melt-quenched amorphous InGaZnO₄ (quench rate 270 K/ps), O atom (neighbours Zn at 1.96 Å (which has 4 O), Zn at 2.02 Å (4 O), Zn at 2.06 Å (4 O), In at 2.22 Å (5 O)), pristine structure from quench run 6, 1 eV line broadening, absolute energy scale set by the measured peak of ZnO by LAK with a full core hole on r²SCAN geometries (remark: such values missed their lab check; a learned potential made the glass) → E_onset (O K-edge, σ = 0.25 Mb) 531.60 eV, normalized first moment of the O K-edge XAS spectrum over 528–548 eV 538.14 eV, photon energy of the 1st of 3 absorption maxima at the oxygen K edge 533.7 eV, hν at the 2nd of 3 O K-edge absorption maxima 540.2 eV, O K-edge photoabsorption peak location (no. 3 of 3) 544.3 eV